Calculated properties

We ran r²SCAN on Au₂GaAlO₄ in Pmma (remark: without LO-TO splitting) and found that its highest optical phonon frequency at Γ is 729 cm-1.
When ZnRhCuSi in F-43m is calculated with PBEsol (remark: without LO-TO splitting), the highest optical phonon frequency at Γ is 259 cm-1.
We ran PET-OMAD-S (machine-learned potential) on LiIrTe₂ in P-3m1 (applied [11-20]–[1-100] shear of +4.5%) (remark: without LO-TO splitting) and found that its highest optical phonon frequency at Γ is 332 cm-1.
We ran HISS on FeCuN in P4/nmm (12 GPa) (remark: doubtful; without LO-TO splitting) and found that its highest optical phonon frequency at Γ is 580 cm-1.
We ran PET-MAD-S 1.6 (machine-learned potential) on TiNbMoP₃ in R3 (remark: without LO-TO splitting) and found that its highest optical phonon frequency at Γ is 371 cm-1.
We ran PBEsol on NaRa₂O₆Br in Fm-3m (biaxially strained by -1.5% in the (001) plane, cell otherwise fixed) (remark: without LO-TO splitting) and found that its highest optical phonon frequency at Γ is 641 cm-1.
We ran PBEsol on AuBiS2 in R-3m (+1.5% biaxial strain in the (0001) plane) (remark: without LO-TO splitting) and found that its highest optical phonon frequency at Γ is 392 cm-1.
We ran PBEsol on Sr3LaY3O9 in R3 (on the lattice of Ba3LaY3O9) (remark: without LO-TO splitting) and found that its highest optical phonon frequency at Γ is 592 cm-1.